Calculated properties

With r2SCAN with semicore states, we obtain for an O atom (bonded to 2 Ga and 1 Zn at 1.86 to 1.99 Å) in gallium zinc oxide (amorphous, 2 Ga per 1 Zn) (defect-free, melt-quenched sample 5) (remark: such values missed their lab check; a learned potential made the glass) a quadrupole coupling C_Q of ¹⁷O of 3.39 MHz.

Calculations on a single W adatom on Cu(111) with Pd in a quarter of its top layer with PBEsol (remark: the same calculation in r2SCAN+rVV10 missed its lab check on metal adatoms; the added element's arrangement is assumed) yield an adsorption energy from the free atom (negative if bound) of -3.833 eV.

Calculations on perovskite SrHfO3 with 1 W for Hf and 1 Sr vacancy in 8 formula units (lowest arrangement found, stress-free, space group P1, pseudocubic axes a ≤ b ≤ c) with r2SCAN+rVV10 (remark: not checked against measurements) yield a lattice constant a of 4.044 Å, a lattice constant b of 4.052 Å, a lattice constant c of 4.066 Å, a volume per formula unit of 66.63 Å³, a mean bond angle at the anions that join octahedra of 160.7 degrees and a largest deviation of a cell angle from 90° of 0.2 degrees.

With DLPNO-CCSD(T)/CBS//B3LYP-D4 plus ωB97M-V/SMD solvation with no outer waters, we obtain for the ligand-exchange equilibrium [Sb(C2H4NO2)(OH)2(H2O)] + C2H5NO2 ⇌ [Sb(C2H4NO2)2(OH)(H2O)] + H2O in water (ligand, in any protonation state: glycinate) (remark: not checked against measurements, and ωB97M-V/SMD's mean absolute error on binding constants is 9.3 log units) a log10 of the equilibrium constant at 25 °C of -1.6.

Calculations on the aqueous-phase reaction of HF2⁻ with Ge(OH)F2-GeH3 (Ge cluster model) that breaks the Ge-Ge bond (microsolvated by 3 extra waters, 1 mol/L etchant, associative route) with PBE0-D3(BJ)/SMD//B3LYP-D4 (remark: this method missed its lab check; no saddle was found, so a constrained structure stands in for it) yield a Gibbs energy of the first transition state relative to the separated reactants (Ge-F forms, 25 °C) of 27.4 kJ/mol.

With HISS, we obtain for Al_{As} in zinc-blende AlAs (F-43m, cubic) (spin state with total moment 2 μB for defect charge 0 and 1 μB for defect charge -1) (remark: such values missed their lab check) an emission width at 0 K (electron capture at charge 0) of 0.20 eV and an emission width at 0 K (hole capture at charge -1) of 0.21 eV.

Calculations on Os_{Zr} in monoclinic ZrO2 (P2_1/c, monoclinic) (charge +1, spin 3/2, about C1 symmetry, nucleus: O with 1 Os at 2.04 Å and 3 Zr at 2.23 to 2.52 Å, 2.04 Å from the atom with the most spin) with HSE06 yield an isotropic ¹⁷O hyperfine coupling a of -3.09 MHz, an axial ¹⁷O hyperfine coupling b (A∥ = a + 2b) of 3.40 MHz, a quadrupole coupling eQVzz/h of ¹⁷O of -3.76 MHz, a field-gradient asymmetry η of 0.28, a net spin on the atom (in its Voronoi cell) of 0.114 electrons and a net s spin on the atom (in its PAW sphere) of 0.001 electrons.

With PBEsol on r2SCAN geometries, we obtain for an extra Ag atom in amorphous Zr41Si11N48 (relaxed from the largest voids, mean over sites) (remark: not checked against measurements; a learned potential made the glass) a solution energy (against bulk Ag) of 0.87 eV.

Calculations on Os on Ti's site in tetragonal SrTiO3 (I4/mcm) (charge +2, spin 1, about C1 symmetry, nucleus: Sr with 12 O at 2.66 to 2.88 Å, 3.42 Å from the atom with the most spin, mean of 2 alike) with r2SCAN on HSE06 geometries (remark: some of the distortion may be the host's own) yield a quadrupole coupling eQVzz/h of ⁸⁷Sr of 9.79 MHz and a net spin on the atom (in its Voronoi cell) of 0.002 electrons.

Calculations on an O atom (bonded to 3 Ga at 1.85 to 1.97 Å) in amorphous Ga-Zn oxide (Ga:Zn = 5:1) (defect-free, quenched sample 4) with LAK on r2SCAN geometries (remark: such values missed their lab check; a learned potential made the glass) yield a quadrupole coupling C_Q of ¹⁷O of 3.20 MHz.

Calculations on the reaction SiH2F* → SiH2* + F* on Si-terminated ZrSi2(021) (axes c < a < b) with harmonic transition-state theory on r2SCAN+rVV10//rev-vdW-DF2 (remark: the same calculation in rev-vdW-DF2 missed its lab check on barriers) yield a log10 of the forward rate constant in s⁻¹ (200 °C) of 4.0, a log10 of the forward rate constant in s⁻¹ (300 °C) of 5.4, a log10 of the forward rate constant in s⁻¹ (400 °C) of 6.4 and a log10 of the backward rate constant in s⁻¹ (300 °C, per site at unit coverages) of 3.4.

Calculations on an O vacancy holding two H (charge 0) in In-Ga-Zn oxide (amorphous, 1:3:2 metal atomic ratio) with r2SCAN (remark: not checked against measurements; a learned potential made the glass; with the core hole its sign may differ; some sites aren't minima in HSE06; some sites include a lasting rearrangement of the glass) yield an initial-state O 1s binding-energy shift (averaged over the O within 4 Å of the defect, relative to the same atoms without it, mean over 8 sites) of 0.03 eV, an initial-state O 1s binding-energy shift (averaged over the O within 4 Å of the defect, relative to the same atoms without it, lowest of 8 sites) of -0.14 eV, an initial-state O 1s binding-energy shift (averaged over the O within 4 Å of the defect, relative to the same atoms without it, highest of 8 sites) of 0.17 eV and a scatter (1σ) of the initial-state O 1s binding-energy shift (among 8 sites, each averaged over the O within 4 Å of the defect, relative to the same atoms without it) of 0.09 eV.

With r2SCAN, we obtain for an O atom (bonded to 4 In; 2.87 Å from the defect) at an O vacancy (charge +2; the missing O was bonded to 4 In; nearest metals In at 2.1 Å, In at 2.3 Å, In at 2.6 Å, In at 2.7 Å and In at 3.3 Å) in In2O3 in the amorphous phase (remark: such values missed their lab check; a learned potential made the glass) a quadrupole coupling C_Q of ¹⁷O of 2.66 MHz and a field-gradient asymmetry η of 0.76.

Calculations on the ligand transfer F* + SiCl3(CH3) → Cl* + SiFCl2(CH3), which hands Cl to a top Al atom (originally bonded to 2 O and 2 F) on fluorinated α-Al2O3(0001), with 10.2 F per nm² (1.37 nm² cell) with transition-state theory on r2SCAN+rVV10 (remark: this method missed its lab check on barriers; the barrier may be largely the molecule's release from another site; the starting site has a lower form) yield a log10 of the rate of crossing the barrier in s⁻¹ (from the gas at 1 Torr, per free site, 150 °C) of -0.9, a log10 of the rate of crossing the barrier in s⁻¹ (from the gas at 1 Torr, per free site, 250 °C) of -0.6, a log10 of the rate of crossing the barrier in s⁻¹ (from the gas at 1 Torr, per free site, 350 °C) of -0.4, a log10 of the rate constant of crossing the barrier in s⁻¹ (from the adsorbed state, 150 °C) of 5.3, a log10 of the rate constant of crossing the barrier in s⁻¹ (from the adsorbed state, 250 °C) of 6.6 and a log10 of the rate constant of crossing the barrier in s⁻¹ (from the adsorbed state, 350 °C) of 7.5.

With HSE06 ΔSCF on r2SCAN geometries, we obtain for an O atom (neighbours Ga at 1.91 Å (which has 5 O), Ga at 1.97 Å (5 O), Ga at 1.97 Å (6 O); 2.43 Å from the defect) at interstitial H (charge -1; as H on metal; nearest metals Zn at 1.6 Å, Ga at 1.8 Å, Ga at 2.6 Å, Ga at 3.2 Å and In at 3.2 Å) in amorphous In-Ga-Zn oxide (In:Ga:Zn = 1:2:1) (remark: not checked against measurements; a learned potential made the glass; usually not the lowest form at this charge; includes a lasting rearrangement of the glass; without the cell's charged background, about 0.2 eV higher per unit of positive charge) a core-level O 1s binding-energy shift (relative to its element's mean in the defect-free film) of -0.51 eV.

With optB86b-vdW on r2SCAN geometries, we obtain for Ir on C's site in W2C (P-31m) (the lowest of the inequivalent sites) (remark: not checked against measurements) a solution energy (against bulk Ir and diamond) of 4.51 eV.